At the r2SCAN on r2SCAN+rVV10 geometries level, a surface O atom (bonded to 3 Hf, and to W of the adsorbate; 1.2 Å below the adsorbate-free surface's top heavy atom) beside reacted W(NtBu)2(NMe2)2 (turned into C12H31N4OW (with OH from the slab, on Hf and O)) on HfO$_{2}$(-111) (monoclinic, hydroxylated, 2.3 terminal OH nm⁻² + 2.3 bridging OH nm⁻²) (adsorbed at an areal density of 0.57/nm²) (remark: other products may be lower) shows a Bader charge of O (ground state) of -1.35 e and a Bader charge of O (with the core hole, counting its charge) of -0.83 e. According to r2SCAN on r2SCAN+rVV10 geometries, a surface O atom (bonded to H and Si, and to Si of the adsorbate; donating an H bond to O; 0.1 Å below the adsorbate-free surface's top heavy atom) beside intact adsorbed SiH2 on (2×1)-reconstructed Si(100) surface with one Si–OH and one Si–H per dimer, all Si–OH on the same side of the row (adsorbed at an areal density of 0.85/nm²) (remark: the surface is metastable, as it has a lower form; at best metastable, as a reacted form is lower) has a Bader charge of O (ground state) of -1.59 e and a Bader charge of O (with the core hole, counting its charge) of -0.98 e. At the r2SCAN level, a complex of Li at an interstitial site and a Ga substitutional on Si (Li$_{i}$–Ga$_{Si}$) in alpha-quartz SiO$_{2}$ (No. 154) (charge 0, atom: O with 1 Si at 1.60 Å, 1 Ga at 1.86 Å and 1 Li at 1.91 Å, 1.9 Å from the defect) shows a Bader charge of O (ground state) of -1.52 e and a change in the Bader charge of O (from the perfect crystal) of 0.11 e. At the r2SCAN on r2SCAN+rVV10 geometries level, an O atom (bonded to H and C, and to Si of the surface) of intact adsorbed EtOH on p(2×2) asymmetric-dimer phase of clean Si$_{0.5}$Ge$_{0.5}$(100) (adsorbed at an areal density of 0.82/nm²) (remark: one random arrangement of the alloy) shows a Bader charge of O (ground state) of -1.34 e, a Bader charge of O (with the core hole, counting its charge) of -0.87 e and an adsorbate's gain of Bader electrons with the core hole (which overstates the charge transfer) of 0.27. At the r2SCAN on r2SCAN+rVV10 geometries level, a surface O atom (bonded to Ge, and to Zr of the adsorbate; 0.1 Å above the adsorbate-free surface's top heavy atom) beside the adsorbed product of the step O-H* + ZrCl4 → O-ZrCl3* + HCl on (2×1)-reconstructed Ge(100) surface with one Ge–OH and one Ge–H per dimer, all Ge–OH on the same side of the row (adsorbed at an areal density of 0.78/nm²) (remark: the product may have lower forms) shows a Bader charge of O (ground state) of -1.20 e and a Bader charge of O (with the core hole, counting its charge) of -0.75 e. At the r2SCAN on r2SCAN+rVV10 geometries level, an O atom (bonded to H and C; accepting an H bond from O, donating 2 H bonds to O) of intact adsorbed 2,2,6,6-tetramethyl-3,5-heptanedione (enol) on OH-terminated amorphous Al$_{2}$O$_{3}$ (7.2 OH nm⁻²) (adsorbed at an areal density of 0.45/nm²) (remark: one small patch, and a learned potential made the glass; the surface is metastable, as it has a lower form) shows a Bader charge of O (ground state) of -1.23 e, a Bader charge of O (with the core hole, counting its charge) of -0.76 e and an adsorbate's gain of Bader electrons with the core hole (which overstates the charge transfer) of 0.11. According to r2SCAN, a complex of a Sr substitutional on Hf and a Mg substitutional on Hf (Sr$_{Hf}$–Mg$_{Hf}$) in HfZrO$_{4}$ (No. 7) (polar orthorhombic phase, Hf and Zr in alternate (001) planes, charge 0, atom: O with 1 O at 1.51 Å, 1 Mg at 1.99 Å, 1 Zr at 2.23 Å and 1 Sr at 2.90 Å, 2.0 Å from the defect) has a Bader charge of O (ground state) of -0.76 e and a change in the Bader charge of O (from the perfect crystal) of 0.56 e. At the r2SCAN level, a complex of a Ti substitutional on Zr and a Mg substitutional on Zr (Ti$_{Zr}$–Mg$_{Zr}$) in monoclinic ZrO$_{2}$ (No. 14) (charge -2, atom: O with 1 Ti at 1.80 Å, 1 Mg at 2.10 Å and 1 Zr at 2.17 Å, 1.8 Å from the defect) shows a Bader charge of O (ground state) of -1.20 e and a change in the Bader charge of O (from the perfect crystal) of 0.10 e. According to r2SCAN, one additional O atom incorporated in an amorphous W$_{64}$B$_{20}$N$_{16}$ matrix (in one cell, at the highest saddle of the easiest endless path, with nearby atoms W 1.97, W 2.02, W 2.05, W 2.36 Å away) (remark: a learned potential made the glass) has a Bader charge of O of -1.23 e, a rough partial volume of O of 15.4 Å³ and a largest displacement of a host atom (one of B) of 0.72 Å. According to r2SCAN on r2SCAN+rVV10 geometries, a surface O atom (bonded to H and 2 Zn; donating an H bond to O; 0.1 Å above the adsorbate-free surface's top heavy atom) beside intact adsorbed H2O on hydroxylated (0001) slab of wurtzite ZnO (bridging OH: 5.6 nm⁻²) (adsorbed at an areal density of 0.92/nm²) (remark: the slab has an unscreened polarization field; a bond of the surface opens) has a Bader charge of O (ground state) of -1.27 e and a Bader charge of O (with the core hole, counting its charge) of -0.82 e. At the r2SCAN on r2SCAN+rVV10 geometries level, an O atom (in C14H20HfO; bonded to C and Hf) of reacted Hf(MeCp)2Me(OMe) (rearranged) on bare (110)-oriented molybdenum surface (adsorbed at an areal density of 0.65/nm²) (remark: other products may be lower) shows a Bader charge of O (ground state) of -1.20 e, a Bader charge of O (with the core hole, counting its charge) of -0.71 e and an adsorbate's gain of Bader electrons with the core hole (which overstates the charge transfer) of 0.78. At the r2SCAN on r2SCAN+rVV10 geometries level, an O atom (in a molecule with no bond to the surface; bonded to C and Si; one of 3 alike) of intact adsorbed Si(nPr)(OMe)3 on Si$_{3}$N$_{4}$(0001) (β phase, NH$_{2}$: 6.0 nm⁻², NH: 6.0 nm⁻²) (adsorbed at an areal density of 0.67/nm²) shows a Bader charge of O (ground state) of -1.40 e, a Bader charge of O (with the core hole, counting its charge) of -0.78 e, an adsorbate's gain of Bader electrons with the core hole (which overstates the charge transfer) of 0.05 and a range of the initial-state O 1s shifts over the like atoms (highest less lowest) of 0.12 eV. At the r2SCAN level, a complex of an Y substitutional on La and an Y substitutional on La (Y$_{La}$–Y$_{La}$) in hexagonal La$_{2}$O$_{3}$ (q = 0) shows a Bader charge of O (one atom 4.6 Å from the defect's centre) of -1.45 e, a Bader charge of La (mean over 2 atoms 4.7 Å from the defect's centre) of 2.09 e and a Bader charge of La (mean over 2 atoms 5.9 Å from the defect's centre) of 2.09 e. According to r2SCAN, a complex of F at an interstitial site and a Zr substitutional on In (F$_{i}$–Zr$_{In}$) in bixbyite In$_{2}$O$_{3}$ (defect charge 0, In site with CN = 6, host d(In–O) = 2.13–2.23 Å) has a Bader charge of O (one atom 5.8 Å from the defect's centre) of -1.29 e. At the r2SCAN on r2SCAN+rVV10 geometries level, an O atom (bonded to C, and to 2 Cu of the surface) of intact adsorbed Mo(CO)6 on bare Cu2O(111) (coverage 0.81 per nm²) (remark: another termination may be more stable; the surface is metastable, as it has a lower form; partly dissociated, with a bond stretched by over 18%; includes a rearrangement of the slab; a bond of the surface opens) shows a Bader charge of O (ground state) of -1.19 e. At the r2SCAN level, an O atom (bonded to 3 Al at 1.87 to 1.93 Å and 1 Ti at 2.20 Å; bonded to the added Al; 2.1 Å into the amorphous Al2O3 from the electrode's outer plane) at Al on N's site (2.1 Å into the amorphous Al2O3 from the electrode's outer plane) in a stack of a-Al$_{2}$O$_{3}$ between two TiN(001) contacts (5.2 extra O/nm²) (remark: one small model of the interface; the stack has a lower, rebuilt form; includes a wider rearrangement of the stack; atoms move off their sites) shows a Bader charge of O (ground state) of -1.68 e and a gain of electrons on the atom with a core hole (in the bands within about 1 eV of the Fermi level) of 0.00. At the r2SCAN on r2SCAN+rVV10 geometries level, an O atom (in C11H10Co2O5; bonded to C, and to Co of the surface; one of 3 alike) of the adsorbed product of the step CCTBA → CO* + C11H10Co2O5* (CCTBA dissociates at its Co-C bond) on bare (0001)-oriented cobalt surface (adsorbed at an areal density of 1.19/nm²) (remark: the product may have lower forms) shows a Bader charge of O (ground state) of -1.14 e, a Bader charge of O (with the core hole, counting its charge) of -0.76 e, an adsorbate's gain of Bader electrons with the core hole (which overstates the charge transfer) of 0.91 and a range of the initial-state O 1s shifts over the like atoms (highest less lowest) of 0.06 eV. According to r2SCAN, a complex of an O self-interstitial and a Ge substitutional on Y (O$_{i}$–Ge$_{Y}$) in bixbyite Y$_{2}$O$_{3}$ (defect charge +1, Y site with CN = 6, host d(Y–O) = 2.25–2.33 Å) has a Bader charge of O (one atom 1.0 Å from the defect's centre) of -0.72 e, a Bader charge of O (one atom 2.0 Å from the defect's centre) of -1.38 e, a Bader charge of O (one atom 2.1 Å from the defect's centre) of -0.78 e, a Bader charge of O (mean over 2 atoms 2.2 Å from the defect's centre) of -1.40 e, a Bader charge of O (one atom 2.6 Å from the defect's centre) of -1.39 e and a Bader charge of O (one atom 2.7 Å from the defect's centre) of -1.43 e. According to r2SCAN on r2SCAN+rVV10 geometries, an O atom (in C11H19O2Ti; bonded to C and Ti) of the adsorbed product of the step O-Ti(C5Me5)(OMe)2* + H2O → O-Ti(C5Me5)(OH)(OMe)* + MeOH (earlier: Ti(C5Me5)(OMe)3 binds at O-H and loses OMe as MeOH) on hydroxylated (001) face of anatase-phase TiO$_{2}$ bearing 4.7 terminal OH groups per square nanometer (adsorbed at an areal density of 0.78/nm²) (remark: the real surface's full reconstruction is left out; the product may have lower forms) has a Bader charge of O (ground state) of -1.12 e, a Bader charge of O (with the core hole, counting its charge) of -0.69 e and an adsorbate's gain of Bader electrons with the core hole (which overstates the charge transfer) of 0.18. At the r2SCAN on r2SCAN+rVV10 geometries level, an O atom (in HO2; bonded to H and O; accepting an H bond from O, donating an H bond to O) of the adsorbed product of the step OH* + H2O2 → OOH* + H2O on hydroxylated rutile SnO2(110), with 4.7 terminal OH and 4.7 bridging OH per nm² (coverage 0.78 per nm²) (remark: the product may have lower forms) shows a Bader charge of O (ground state) of -0.72 e, a Bader charge of O (with the core hole, counting its charge) of -0.45 e and an adsorbate's gain of Bader electrons with the core hole (which overstates the charge transfer) of 0.32. At the r2SCAN level, a complex of a Cl substitutional on O and a Ca substitutional on Ga (Cl$_{O}$–Ca$_{Ga}$) in monoclinic Ga$_{2}$O$_{3}$ (defect charge 0, 6-fold Ga site (Ga–O 1.94–2.07 Å) and 3-fold O site (O–Ga 1.84–1.94 Å)) shows a Bader charge of O (mean over 2 atoms 2.4 Å from the defect's centre) of -1.32 e, a Bader charge of O (mean over 2 atoms 2.6 Å from the defect's centre) of -1.33 e, a Bader charge of Ga (one atom 2.6 Å from the defect's centre) of 1.96 e, a Bader charge of Ga (one atom 2.9 Å from the defect's centre) of 1.86 e, a Bader charge of O (one atom 3.1 Å from the defect's centre) of -1.28 e and a Bader charge of O (mean over 2 atoms 3.2 Å from the defect's centre) of -1.30 e. According to r2SCAN on r2SCAN+rVV10 geometries, an O atom (in C4H10O2P; bonded to P, and to W of the surface; accepting an H bond from O) of reacted BuPO3H2 (split into C4H10O2P (on W) and OH (on W)) on bare (110)-oriented tungsten surface (adsorbed at an areal density of 0.67/nm²) (remark: other products may be lower) has a Bader charge of O (ground state) of -1.44 e, a Bader charge of O (with the core hole, counting its charge) of -0.89 e and an adsorbate's gain of Bader electrons with the core hole (which overstates the charge transfer) of 0.65. According to r2SCAN, a Pt substitutional on Mg (Pt$_{Mg}$) in MgO (No. 225) (charge -2, atom: O with 4 Mg at 1.90 to 2.13 Å and 1 Pt at 2.03 Å, 2.0 Å from the defect) has a Bader charge of O (ground state) of -1.45 e and a change in the Bader charge of O (from the perfect crystal) of 0.22 e.